* α-Pb3V2O8 in C2, monoclinic: r²SCAN mean on-site force constant Φ_ii of Pb 85 N/m, mean on-site force constant Φ_ii of V 761 N/m, mean on-site force constant Φ_ii of O 202 N/m
* SrCaZnP2 in Cmc21, orthorhombic: r²SCAN mean on-site force constant Φ_ii of Sr 84 N/m, mean on-site force constant Φ_ii of Ca 70 N/m, mean on-site force constant Φ_ii of Zn 98 N/m, mean on-site force constant Φ_ii of P 109 N/m
* Gd3ScO6 in Cmc21, orthorhombic: r²SCAN mean on-site force constant Φ_ii of Gd 227 N/m, mean on-site force constant Φ_ii of Sc 302 N/m, mean on-site force constant Φ_ii of O 160 N/m
* AuIn3O6 in P-1, triclinic: r²SCAN mean on-site force constant Φ_ii of Au 481 N/m, mean on-site force constant Φ_ii of In 233 N/m, mean on-site force constant Φ_ii of O 200 N/m
* LaScGe in I4/mmm: r²SCAN mean on-site force constant Φ_ii of La 82 N/m, mean on-site force constant Φ_ii of Sc 79 N/m, mean on-site force constant Φ_ii of Ge 82 N/m
* MgFeV(P2O7)2 in P1, triclinic: r2SCAN+U mean on-site force constant Φ_ii of Mg 153 N/m, mean on-site force constant Φ_ii of Fe 270 N/m, mean on-site force constant Φ_ii of V 341 N/m, mean on-site force constant Φ_ii of P 1014 N/m, mean on-site force constant Φ_ii of O 371 N/m
* C5H8F4N2O in C2/c, monoclinic: r2SCAN+rVV10 mean on-site force constant Φ_ii of C 794 N/m, mean on-site force constant Φ_ii of H 229 N/m, mean on-site force constant Φ_ii of O 396 N/m, mean on-site force constant Φ_ii of N 495 N/m, mean on-site force constant Φ_ii of F 183 N/m
* Zn2InPN4 in Pmn21: r²SCAN mean on-site force constant Φ_ii of Zn 164 N/m, mean on-site force constant Φ_ii of In 244 N/m, mean on-site force constant Φ_ii of P 667 N/m, mean on-site force constant Φ_ii of N 329 N/m
* Cu2CdGeSeS3 in Cm, monoclinic: r²SCAN mean on-site force constant Φ_ii of Cu 60 N/m, mean on-site force constant Φ_ii of Cd 89 N/m, mean on-site force constant Φ_ii of Ge 218 N/m, mean on-site force constant Φ_ii of Se 139 N/m, mean on-site force constant Φ_ii of S 147 N/m
* Cs2NaMnF6 in C2/m, monoclinic: r2SCAN+U mean on-site force constant Φ_ii of Cs 39 N/m, mean on-site force constant Φ_ii of Na 64 N/m, mean on-site force constant Φ_ii of Mn 406 N/m, mean on-site force constant Φ_ii of F 88 N/m
* Ho2ZnS4 in Pnma, orthorhombic: r²SCAN mean on-site force constant Φ_ii of Ho 131 N/m, mean on-site force constant Φ_ii of Zn 106 N/m, mean on-site force constant Φ_ii of S 119 N/m
* CuNiO2 in C2/m, monoclinic: r2SCAN+U mean on-site force constant Φ_ii of Cu 217 N/m, mean on-site force constant Φ_ii of Ni 202 N/m, mean on-site force constant Φ_ii of O 182 N/m
* α-LiSiON: r²SCAN mean on-site force constant Φ_ii of Li 74 N/m, mean on-site force constant Φ_ii of Si 638 N/m, mean on-site force constant Φ_ii of O 296 N/m, mean on-site force constant Φ_ii of N 443 N/m
* Sr10(PO4)6S in P-3: r²SCAN mean on-site force constant Φ_ii of Sr 115 N/m, mean on-site force constant Φ_ii of P 1011 N/m, mean on-site force constant Φ_ii of O 316 N/m, mean on-site force constant Φ_ii of S 88 N/m
* SrAl2O4 in P21, monoclinic: r²SCAN mean on-site force constant Φ_ii of Sr 105 N/m, mean on-site force constant Φ_ii of Al 475 N/m, mean on-site force constant Φ_ii of O 272 N/m
* Zr2CN in P4/mmm, tetragonal: r²SCAN mean on-site force constant Φ_ii of Zr 243 N/m, mean on-site force constant Φ_ii of C 210 N/m, mean on-site force constant Φ_ii of N 179 N/m
* GaRhS3 in Pnma, orthorhombic: r²SCAN mean on-site force constant Φ_ii of Ga 187 N/m, mean on-site force constant Φ_ii of Rh 284 N/m, mean on-site force constant Φ_ii of S 171 N/m
* HgTe in F-43m, cubic: r2SCAN+rVV10 mean on-site force constant Φ_ii of Hg 61 N/m, mean on-site force constant Φ_ii of Te 102 N/m
* In2Ga3As3S3 in Pmm2, orthorhombic: r2SCAN+rVV10 mean on-site force constant Φ_ii of In 154 N/m, mean on-site force constant Φ_ii of Ga 164 N/m, mean on-site force constant Φ_ii of As 187 N/m, mean on-site force constant Φ_ii of S 127 N/m
* Ce2MnN3 in Immm, orthorhombic: r²SCAN mean on-site force constant Φ_ii of Ce 199 N/m, mean on-site force constant Φ_ii of Mn 268 N/m, mean on-site force constant Φ_ii of N 152 N/m
* FeCo in Fd-3m, cubic: r²SCAN mean on-site force constant Φ_ii of Fe 190 N/m, mean on-site force constant Φ_ii of Co 174 N/m
* Er3Cu3Sb4 in I-43d: r²SCAN mean on-site force constant Φ_ii of Er 88 N/m, mean on-site force constant Φ_ii of Cu 102 N/m, mean on-site force constant Φ_ii of Sb 127 N/m
* hexagonal Ti5Si3: r²SCAN mean on-site force constant Φ_ii of Ti 180 N/m, mean on-site force constant Φ_ii of Si 179 N/m
* GePO3F in P21/c, monoclinic: r2SCAN+rVV10 mean on-site force constant Φ_ii of Ge 196 N/m, mean on-site force constant Φ_ii of P 1042 N/m, mean on-site force constant Φ_ii of O 356 N/m, mean on-site force constant Φ_ii of F 242 N/m